According to r²SCAN, Zn substituting for Al at the (101)[010] symmetric tilt grain boundary in θ-CuAl2 (substituting on the most compressed Al site, one solute atom per 0.92 nm²) (remark: not checked against measurements; a lower structure of the clean boundary exists) has a ΔE_seg from a substitutional site in bulk CuAl2 (negative = attractive) of -0.22 eV.